DFT results

Within DFT (r2SCAN), Y3Mg3RhCuAu (space group P-6, No. 174) is found to have an electronic density of states at the Fermi level N(E_F) of 0.83 per eV per atom. TbMn2Ge2 (space group I4/mmm, No. 139) was studied in DFT (r2SCAN), where its electronic density of states at the Fermi level N(E_F) equals 0.49 per eV per atom. La2C2S (space group C2/c, No. 15) was studied in DFT (r2SCAN), where its electronic density of states at the Fermi level N(E_F) equals 0.30 per eV per atom. Au8ZnAl2 (space group P-1, No. 2) was studied in DFT (r2SCAN), where its electronic density of states at the Fermi level N(E_F) equals 0.22 per eV per atom. Within DFT (r2SCAN), Pt9Cu2Au (space group P4/mmm, No. 123) is found to have an electronic density of states at the Fermi level N(E_F) of 0.77 per eV per atom. SrMgPtGa2 (space group Imm2, No. 44) was studied in DFT (r2SCAN), where its electronic density of states at the Fermi level N(E_F) equals 0.54 per eV per atom. Within DFT (r2SCAN), Sc3Zn2Al4 (space group C2/m, No. 12) is found to have an electronic density of states at the Fermi level N(E_F) of 0.47 per eV per atom. Within DFT (r2SCAN), Ba2Zn15Ga2 (space group R-3m, No. 166) is found to have an electronic density of states at the Fermi level N(E_F) of 0.17 per eV per atom. Mg3Ni2Si4 (space group C2/m) was studied in DFT (r2SCAN), where its electronic density of states at the Fermi level N(E_F) equals 0.40 per eV per atom. LaPtAg (space group Pnma) was studied in DFT (r2SCAN), where its electronic density of states at the Fermi level N(E_F) equals 0.44 per eV per atom. Within DFT (r2SCAN), Zr2IrGa2 (space group P4/mnc, No. 128) is found to have an electronic density of states at the Fermi level N(E_F) of 0.16 per eV per atom. Sc2NbRu3 (space group Cmmm, No. 65) was studied in DFT (r2SCAN), where its electronic density of states at the Fermi level N(E_F) equals 0.28 per eV per atom.